MoWS4 [Cm]
functional: PBE+D3(BJ)
hole mass (harmonic mean over directions): 0.660 m_e

lithium silver copper antimonide Li₄AgCuSb₂ [R3m], (11-20) face, 11.5 Å film
functional: PBEsol
electron affinity: 3.5 eV